1. layered hexagonal (held flat) Al0.75Sc0.25N with Gd on 16.7% of the cation sites, stress-free, one quasi-random Al28Sc12Gd8N48 cell: DFT (r2SCAN) (remark: not checked against measurements) energy above the wurtzite phase 150.8 meV per formula unit